DFT results

RPBE predicts that Al at the Σ5 (310)[001] symmetric tilt grain boundary in fcc Rh (segregant areal density 1.09 nm^-2) (remark: the same calculation in r2SCAN missed its lab check) has a minimum segregation energy over all sites, relative to the most stable bulk Rh site (negative if bound) of -0.16 eV.